Computed values

In3Ga2As4Sb (Cm), (010) surface, 4.2 Å film; HISS; VBM depth below vacuum: 5.69 eV
monoclinic HfO2 (P21/c), (100) surface plane, thickness t = 10.0 Å; PBEsol; VBM depth below vacuum: 7.28 eV
SrHOBr (C2/m), (010) surface plane, thickness t = 10.6 Å; MS1; VBM depth below vacuum: 5.91 eV
ZnAcAsO (P4/nmm), (100) surface plane, thickness t = 8.3 Å; r²SCAN; VBM depth below vacuum: 3.76 eV
Cd2RaAs2 (P-3m1), (11-20) surface plane, thickness t = 9.1 Å; r²SCAN+rVV10; VBM depth below vacuum: 3.89 eV
Ge6SnSe8, As substituting for Se (site 4 of 4) in a sheet, 1 in 16; PBEsol; VBM depth below vacuum: 5.03 eV
GeBiGaTe4 (R3m), freestanding sheet, 1-layer; r²SCAN+rVV10 (remark: doubtful); VBM depth below vacuum: 4.87 eV
In3P2As (C2), (100) surface, 18.9 Å film; HSEsol; VBM depth below vacuum: 5.43 eV
GaAl2As3 (Pmn21), (100) surface, 12.1 Å film; PBEsol; VBM depth below vacuum: 5.22 eV
Al2SiS (I-42d), (110) surface plane, thickness t = 15.7 Å; r²SCAN+D4; VBM depth below vacuum: 5.27 eV
AlGa2BAs4 (Cm), (010) surface plane, thickness t = 5.7 Å; r²SCAN; VBM depth below vacuum: 5.33 eV
Ga2InB2P5 (R3m), (11-20) surface plane, thickness t = 7.3 Å; PBEsol; VBM depth below vacuum: 5.15 eV
Al2In2P3As (P3m1), (11-20) surface plane, thickness t = 10.1 Å; LDA; VBM depth below vacuum: 5.56 eV
sellaite (MgF2), (110) surface plane, thickness t = 13.1 Å; HSE12; VBM depth below vacuum: 11.01 eV
GeTe2 (C2/c), (001) surface plane, thickness t = 14.4 Å; r²SCAN; VBM depth below vacuum: 5.60 eV
AlGaSeS (P-3m1), freestanding sheet, 2 monolayers; LDA; VBM depth below vacuum: 6.34 eV
CeCs2I6 (Fm-3m), (111) surface plane, thickness t = 13.6 Å; r²SCAN; VBM depth below vacuum: 6.05 eV
CdCa2Sb2 (Pnma), (100) surface plane, thickness t = 10.7 Å; PBEsol; VBM depth below vacuum: 3.21 eV
RbC (Pnma), (010) surface plane, thickness t = 11.7 Å; r²SCAN; VBM depth below vacuum: 3.16 eV
NaGeBiTe3 (P3m1), (11-20) surface plane, thickness t = 4.3 Å; HISS; VBM depth below vacuum: 5.17 eV
delta-GaSe (P63mc), freestanding sheet, 3 monolayers; r²SCAN+rVV10; VBM depth below vacuum: 5.56 eV [lab value: GaSe (phase not stated): ionisation energy 5.4 eV]
PbBaCl4 (P4/mmm), (101) surface plane, thickness t = 8.2 Å; v2-sregTM; VBM depth below vacuum: 7.00 eV
SbPS4 (C2221), (110) surface plane, thickness t = 5.4 Å; r²SCAN; VBM depth below vacuum: 6.17 eV
β-NaFeO2-type InLiS2, (100) surface plane, thickness t = 3.4 Å; HISS; VBM depth below vacuum: 7.20 eV